Calculated properties

r2SCAN+rVV10 with HSE06 band edges gives I41/amd ThSiO4(110) on Pna21 CdP2(010) a VBO (film − the substrate) of -3.91 eV and a CBO (film − the substrate) of 0.776 eV.
r2SCAN+rVV10 with HSE06 band edges predicts that LaInO$_{3}$ (110) on a Ta$_{3}$N$_{5}$ (110) substrate has a VBO (film − the substrate) of -1.38 eV and a CBO (film − the substrate) of 0.736 eV.
r2SCAN+rVV10 with HSE06 band edges predicts that Mg$_{2}$PN$_{3}$ (100) on a BeO (0001)B substrate, fit 2 has a VBO (film − the substrate) of 3.42 eV and a CBO (film − the substrate) of -1.02 eV.
r2SCAN+rVV10 with HSE06 band edges gives F-43m GaP(110) on P-3m1 BaMg2P2(0001) a VBO (film − the substrate) of 0.335 eV and a CBO (film − the substrate) of 0.791 eV.
r2SCAN+rVV10 with HSE06 band edges gives MgB$_{4}$ (100) on a WSe$_{2}$ (0001) substrate a VBO (film − the substrate) of 1.78 eV and a CBO (film − the substrate) of 1.03 eV.
r2SCAN+rVV10 with HSE06 band edges predicts that Fm-3m BaTe(100) on Fd-3m Si(110), fit 2 has a VBO (film − the substrate) of -1.21 eV and a CBO (film − the substrate) of -0.280 eV.
r2SCAN+rVV10 with HSE06 band edges gives R-3 ZnTiO3(10-14) on Fm-3m Cs2PtCl6(110) a VBO (film − the substrate) of -0.231 eV and a CBO (film − the substrate) of 1.38 eV.
r2SCAN+rVV10 with HSE06 band edges predicts that P21/c SrNb2O6(101) on P42/mnm TiO2(101) has a VBO (film − the substrate) of -1.10 eV and a CBO (film − the substrate) of 0.0356 eV.
r2SCAN+rVV10 with HSE06 band edges predicts that SrF$_{2}$ (110) on a trigonal SiO$_{2}$ (10-11) substrate, fit 2 has a VBO (film − the substrate) of -1.50 eV and a CBO (film − the substrate) of -0.291 eV.
r2SCAN+rVV10 with HSE06 band edges predicts that BAsO$_{4}$ (100) on a Ge (110) substrate has a VBO (film − the substrate) of -5.48 eV and a CBO (film − the substrate) of 0.591 eV.
r2SCAN+rVV10 with HSE06 band edges predicts that P-421m BaS3(101) on I-42d CuGaSe2(101) has a VBO (film − the substrate) of -0.521 eV and a CBO (film − the substrate) of 0.567 eV.
r2SCAN+rVV10 with HSE06 band edges gives ZnAl$_{2}$S$_{4}$ (110) on a Cu$_{2}$O (110) substrate a VBO (film − the substrate) of -1.34 eV and a CBO (film − the substrate) of 0.125 eV.
r2SCAN+rVV10 with HSE06 band edges predicts that GaAs (110) on a KLuS$_{2}$ (10-14) substrate has a VBO (film − the substrate) of 1.44 eV and a CBO (film − the substrate) of -0.535 eV.
r2SCAN+rVV10 with HSE06 band edges predicts that NaInS$_{2}$ (10-14) on a CuInSe$_{2}$ (110) substrate has a VBO (film − the substrate) of -1.67 eV and a CBO (film − the substrate) of 0.394 eV.
r2SCAN+rVV10 with HSE06 band edges predicts that P3121 Te(10-10) on P63/mmc MoSe2(0001), fit 2 has a VBO (film − the substrate) of 0.809 eV and a CBO (film − the substrate) of -0.181 eV.
r2SCAN+rVV10 with HSE06 band edges predicts that I4/mmm Ca4Sb2O(001) on I41/amd YPO4(110) has a VBO (film − the substrate) of 5.02 eV and a CBO (film − the substrate) of -1.49 eV.
r2SCAN+rVV10 with HSE06 band edges gives KLuS$_{2}$ (10-14) on an orthorhombic CsPbBr$_{3}$ (010) substrate a VBO (film − the substrate) of -0.382 eV and a CBO (film − the substrate) of 1.23 eV.
r2SCAN+rVV10 with HSE06 band edges gives CoAsS (010) on a Ge (100) substrate a VBO (film − the substrate) of -0.841 eV and a CBO (film − the substrate) of 0.272 eV.
r2SCAN+rVV10 with HSE06 band edges gives Hf$_{2}$N$_{2}$S (01-11) on a Lu$_{2}$WO$_{6}$ (001) substrate a VBO (film − the substrate) of 2.84 eV and a CBO (film − the substrate) of -0.149 eV.
r2SCAN+rVV10 with HSE06 band edges gives BiS$_{2}$ (10-1) on a cubic CdS (100) substrate a VBO (film − the substrate) of 0.327 eV and a CBO (film − the substrate) of -0.357 eV.
r2SCAN+rVV10 with HSE06 band edges gives ZnIn$_{2}$Te$_{4}$ (100) on a RbF (100) substrate a VBO (film − the substrate) of 1.99 eV and a CBO (film − the substrate) of -4.31 eV.
r2SCAN+rVV10 with HSE06 band edges predicts that SrO (100) on a BaSnO$_{3}$ (100) substrate has a VBO (film − the substrate) of -0.756 eV and a CBO (film − the substrate) of 1.43 eV.
r2SCAN+rVV10 with HSE06 band edges gives Ba$_{5}$Nb$_{4}$O$_{15}$ (0001) on a Cu$_{2}$O (111) substrate a VBO (film − the substrate) of -2.74 eV and a CBO (film − the substrate) of -0.594 eV.
r2SCAN+rVV10 with HSE06 band edges gives SrTiO$_{3}$ (100) on a PbBi$_{2}$S$_{4}$ (001) substrate a VBO (film − the substrate) of -1.27 eV and a CBO (film − the substrate) of 0.782 eV.